Computed values

At the ωB97M-V//r2SCAN+rVV10 level, the reaction N-H* + Hf(NMe2)4 → N-Hf(NMe2)3* + HNMe2 (first ligand exchange) on aminated monoclinic HfO2(001), with 3.8 bridging NH2 and 3.8 bridging OH per nm² (lateral cell area of 1.06 nm²) (remark: r2SCAN+rVV10 missed its lab check on barriers) shows a surface reaction barrier from the adsorbed reactant, E<sub>act</sub> of 0.80 eV, a transition-state energy relative to the separated reactants of -1.06 eV, an E<sub>b</sub>,rev referenced to the adsorbed products of 0.84 eV and an E<sub>a</sub>,overall incl. desorption (largest energy increase from any state to a later one) of 0.80 eV.